DFT results

| Compound | Space group | System | Functional | Remark | Result |
|---|---|---|---|---|---|
| AuCuO | P21/m | +1% biaxial strain in the (100) plane, other dimensions held | HSE | - | calculated smallest direct gap 1.452 eV |
| orthorhombic ordered Mg0.25Cd0.75S0.75Se0.25 | #47 | +1.5% biaxial strain parallel to (100), zero out-of-plane strain | r²SCAN | - | strain energy per atom 4.500 meV per atom; avg. in-plane stress (+ = tension) 2.580 GPa |
| SnPbC2 | P3m1 | - | r2SCAN+rVV10 | - | ρ 8.119 g/cm³; average nearest-neighbor distance ⟨dNN⟩ 2.099 angstrom; cell parameter a 3.501 angstrom; c-axis lattice parameter 26.98 angstrom; average Sn-site bond length (first coordination sphere) 2.165 angstrom |
| tetragonal Ca2PH | #129 | - | HSE | - | bulk modulus B0 54 GPa |
| tetragonal WBi2 | #140 | - | GGA-PBEsol | - | ΔHf 0.6 eV/atom |
| monoclinic Ag2CdGeO3Se | #8 | - | HSE | - | calculated band gap 0.8 eV |
| tetragonal Rb2AgBr7 | #139 | - | GGA-PBEsol | - | calculated smallest direct gap 0.435 eV |
| cubic Cr3Sn | #223 | - | r2SCAN-L | - | DOS within ~0.2 eV of EF 0.972 states/eV per atom |
| hexagonal SrAu3Ga2 | #191 | - | GGA-PBEsol | - | frequency of the lowest Γ-point optical mode (negative values denote imaginary frequencies) 33.06 cm-1 |
| hexagonal Mo2InC | #194 | - | r²SCAN | - | ΔHf 0.0 eV/atom |
| orthorhombic UB2C | - | - | r²SCAN | - | ΔHf -0.5 eV/atom |
| triclinic C12H16Cl2AuN4O2 | #2 | -1.6% biaxial strain parallel to (001) | GAM | doubtful: the average over energy may be far from the value at the Fermi level itself, and can even change the other way | DOS within ~0.4 eV of EF 0.073 states/eV per atom |
| Hf5Zn4Al | P4/mmm | - | GGA-PBEsol | doubtful | DOS within ~0.2 eV of EF 0.416 states/eV per atom |
| orthorhombic VCu2 | #71 | - | r²SCAN | - | volume 12 Å^3/atom |
| tetragonal Nb7Mo | #123 | +0.75% biaxial strain parallel to (110) | GGA-PBEsol | - | calculated band gap 0.0 eV |
| wolframite-type indium tantalate | - | +2% biaxial strain parallel to (010) | GGA-PBEsol | - | threshold energy for strong absorption (10 per micrometer) 3.940 eV; power reflection coefficient at 589 nm 16.79 %; index of refraction at 589 nm 2.388; optical extinction coefficient at a wavelength of 589 nm 0.000; index of refraction at 193 nm 1.780 |